DFT results

At the rev-vdW-DF2 level, the step in which adsorbed CH3C(C)C(CH2)O and adsorbed O react to give adsorbed CH3C(C)C(CH)O and adsorbed OH on Ru(0001) (remark: this method missed its lab check) shows an activation barrier with respect to the separately adsorbed reactants of 1.89 eV. At the r2SCAN+rVV10//rev-vdW-DF2 level, the step in which adsorbed CCHCHCHCHO and adsorbed O react to give adsorbed CCHCHCHCO and adsorbed OH on Ni(111) (remark: the same calculation in rev-vdW-DF2 missed its lab check) shows an activation barrier with respect to the separately adsorbed reactants of 1.36 eV. At the RPBE//rev-vdW-DF2 level, the reaction Rh(Cp)* + O* → Rh* + cyclo[CH(O)CHCHCHCH]* on Rh(211) (remark: the saddle is only one stage's, and another may be higher; a much lower path may exist; DFT didn't follow the whole path) shows an activation barrier with respect to the separately adsorbed reactants of 2.42 eV. At the rev-vdW-DF2 level, the step in which adsorbed CH3CH2OH and adsorbed Cl react to give adsorbed CH3CH2O and adsorbed HCl on Cu(111) (remark: this method missed its lab check; a lower minimum lies just before the saddle) shows an activation barrier with respect to the separately adsorbed reactants of 1.09 eV.